At the DFT (r2SCAN) level, Mn on W's site at the coherent twin boundary on (112) in W in Im-3m, No. 229 shows a magnetic moment of Mn (on the site nearest the fault plane) of 3.16 μB and a magnetic moment of Mn (far from the fault) of 3.13 μB.
At the DFT (r2SCAN) level, the Mn-C pair (Mn on Co's site and interstitial C) in Co in Fm-3m, No. 225 (supercell of 108 sites, pair distance 3.06 Å, 3 shared host neighbours, C with 6 neighbouring Co) shows a magnetic moment of Mn of 3.49 μB and a magnetic moment of C of 0.14 μB.
According to optB86b-vdW on r2SCAN geometries, vacancy-assisted Mn migration in TiSi2 in Cmcm, No. 63 (replacing titanium, paired with a titanium vacancy, with a < c < b) has a magnetic moment of Mn (at the transition state) of 1.08 μB.